DFT results

Q: What does r2SCAN+rVV10 give for La6Ir2Se3S [C2/m, monoclinic]?
A: The ΔHf is -1.80 eV/atom.